With RPBE, we obtain for the (110) face of Au$_{4}$U (I4/m, tetragonal) an energy of hydrogen adsorption with the revised Perdew–Burke–Ernzerhof (RPBE) functional of 0.23 eV, an OH adsorption energy (RPBE) of -0.43 eV and a RPBE-calculated ΔE$_{ads}$(H) − ΔE$_{ads}$(OH) of 0.66 eV.
With RPBE, we obtain for the (100) face of TaHf$_{2}$N$_{4}$ (Fd$\bar{3}$m, cubic) an energy of hydrogen adsorption with the revised Perdew–Burke–Ernzerhof (RPBE) functional of 0.019 eV.
Calculations on η2-AlCu with RPBE yield an energy of hydrogen adsorption with the revised Perdew–Burke–Ernzerhof (RPBE) functional of -0.04 eV.
With RPBE, we obtain for Hf5O2 (C2/c) an energy of hydrogen adsorption with the revised Perdew–Burke–Ernzerhof (RPBE) functional of -0.95 eV.
With RPBE, we obtain for the (100) face of Fe$_{7}$Ge$_{3}$ (C2/m, monoclinic) an energy of hydrogen adsorption with the revised Perdew–Burke–Ernzerhof (RPBE) functional of -0.42 eV, an energy of nitrogen adsorption with the revised Perdew–Burke–Ernzerhof (RPBE) functional of -0.01 eV and a hydrogen adsorption energy minus nitrogen adsorption energy calculated with the RPBE functional of -0.416 eV.
With RPBE, we obtain for Ga$_{8}$Au$_{3}$Tb$_{3}$ (Immm, orthorhombic) an energy of hydrogen adsorption with the revised Perdew–Burke–Ernzerhof (RPBE) functional of -0.258 eV.
Calculations on the (11-21) surface of UIrAl (P-62m) with RPBE yield an energy of hydrogen adsorption with the revised Perdew–Burke–Ernzerhof (RPBE) functional of -0.30 eV, a CO adsorption energy (RPBE) of -1.516 eV and a RPBE-calculated ΔE$_{ads}$(H) − ΔE$_{ads}$(CO) of 1.21 eV.
With RPBE, we obtain for the (11$\bar{2}$1) face of InAuGd (P$\bar{6}$2m, hexagonal) an energy of hydrogen adsorption with the revised Perdew–Burke–Ernzerhof (RPBE) functional of -0.35 eV, a CH$_{3}$ adsorption energy (RPBE) of 0.64 eV and a RPBE-calculated ΔE$_{ads}$(H) − ΔE$_{ads}$(CH$_{3}$) of -0.99 eV.
With RPBE, we obtain for the (10$\bar{1}$1) face of Au$_{2}$Ba$_{3}$ (R$\bar{3}$, rhombohedral) (remark: relaxed again to a volume 9% larger than its try's) an energy of hydrogen adsorption with the revised Perdew–Burke–Ernzerhof (RPBE) functional of -0.429 eV, a CO adsorption energy (RPBE) of -0.68 eV and a RPBE-calculated ΔE$_{ads}$(H) − ΔE$_{ads}$(CO) of 0.25 eV.
With RPBE, we obtain for the (10$\bar{1}$0) face of Cu$_{3}$PdLi$_{3}$ (P6$_{3}$/m, hexagonal) (remark: relaxed again to a volume 8% larger than its try's) an energy of hydrogen adsorption with the revised Perdew–Burke–Ernzerhof (RPBE) functional of -0.29 eV, an energy of sulfur adsorption with the revised Perdew–Burke–Ernzerhof (RPBE) functional of -1.86 eV and a hydrogen adsorption energy minus sulfur adsorption energy calculated with the RPBE functional of 1.57 eV.
With RPBE, we obtain for the (10$\bar{1}$0) face of Au$_{11}$Cu$_{54}$ (P$\bar{6}$, hexagonal) an energy of hydrogen adsorption with the revised Perdew–Burke–Ernzerhof (RPBE) functional of -0.20 eV, an OH adsorption energy (RPBE) of -0.21 eV and a RPBE-calculated ΔE$_{ads}$(H) − ΔE$_{ads}$(OH) of 0.01 eV.
Calculations on the (110) face of In$_{6}$Ni$_{4}$La (I$\bar{4}$2m, tetragonal) with RPBE yield an energy of hydrogen adsorption with the revised Perdew–Burke–Ernzerhof (RPBE) functional of -0.49 eV, an OH adsorption energy (RPBE) of -1.13 eV and a RPBE-calculated ΔE$_{ads}$(H) − ΔE$_{ads}$(OH) of 0.64 eV.
Calculations on the (011) face of SnCu$_{5}$La (Pnma, orthorhombic) with RPBE yield an energy of hydrogen adsorption with the revised Perdew–Burke–Ernzerhof (RPBE) functional of -0.30 eV.
Calculations on the (211) surface of LaNi4As2 (P42/mnm) with RPBE yield an energy of hydrogen adsorption with the revised Perdew–Burke–Ernzerhof (RPBE) functional of -0.55 eV, a CH$_{3}$ adsorption energy (RPBE) of 0.73 eV and a RPBE-calculated ΔE$_{ads}$(H) − ΔE$_{ads}$(CH$_{3}$) of -1.28 eV.
With RPBE, we obtain for the (001) face of B19′ CuZr (remark: relaxed again into space group Cmcm) an energy of hydrogen adsorption with the revised Perdew–Burke–Ernzerhof (RPBE) functional of -0.65 eV.
Calculations on the (01-15) surface of HfNb2C2 (R-3m) (slab: large) with RPBE yield an energy of hydrogen adsorption with the revised Perdew–Burke–Ernzerhof (RPBE) functional of -1.31 eV.
With RPBE, we obtain for NiSc$_{4}$Te (Pnma, orthorhombic) an energy of hydrogen adsorption with the revised Perdew–Burke–Ernzerhof (RPBE) functional of -1.00 eV, an energy of sulfur adsorption with the revised Perdew–Burke–Ernzerhof (RPBE) functional of -3.65 eV and a hydrogen adsorption energy minus sulfur adsorption energy calculated with the RPBE functional of 2.65 eV.
Calculations on the (001) face of Fe$_{5}$Si$_{2}$B (I4/mcm, tetragonal) with RPBE yield an energy of hydrogen adsorption with the revised Perdew–Burke–Ernzerhof (RPBE) functional of -0.28 eV, an energy of sulfur adsorption with the revised Perdew–Burke–Ernzerhof (RPBE) functional of -1.98 eV and a hydrogen adsorption energy minus sulfur adsorption energy calculated with the RPBE functional of 1.69 eV.
With RPBE, we obtain for the (100) face of AuSc$_{2}$Ge (P2$_{1}$/m, monoclinic) (slab: large) an energy of hydrogen adsorption with the revised Perdew–Burke–Ernzerhof (RPBE) functional of -0.20 eV, a CH$_{3}$ adsorption energy (RPBE) of 0.60 eV and a RPBE-calculated ΔE$_{ads}$(H) − ΔE$_{ads}$(CH$_{3}$) of -0.79 eV.
With RPBE, we obtain for the (113) surface of Ca2MgIn8 (P4/mmm) (remark: relaxed again to a volume 9% larger than its try's) an energy of hydrogen adsorption with the revised Perdew–Burke–Ernzerhof (RPBE) functional of 0.31 eV.
With RPBE, we obtain for the (001) surface of Mn3Co3Ga2 (Pmmm) an energy of hydrogen adsorption with the revised Perdew–Burke–Ernzerhof (RPBE) functional of -0.48 eV, an OH adsorption energy (RPBE) of -0.65 eV and a RPBE-calculated ΔE$_{ads}$(H) − ΔE$_{ads}$(OH) of 0.17 eV.
Calculations on the (111) surface of CdGe3Te4 (Pm) with RPBE (remark: relaxed again to a volume 10% larger than its try's) yield an energy of hydrogen adsorption with the revised Perdew–Burke–Ernzerhof (RPBE) functional of 0.80 eV.
Calculations on Sn$_{2}$CuSr (Cmcm, orthorhombic) with RPBE yield an energy of hydrogen adsorption with the revised Perdew–Burke–Ernzerhof (RPBE) functional of 0.21 eV.
With RPBE, we obtain for the (0001) surface of Y2Zr2N3 (R-3m) (slab: large) an energy of hydrogen adsorption with the revised Perdew–Burke–Ernzerhof (RPBE) functional of -1.01 eV, an OH adsorption energy (RPBE) of -2.491 eV and a RPBE-calculated ΔE$_{ads}$(H) − ΔE$_{ads}$(OH) of 1.48 eV.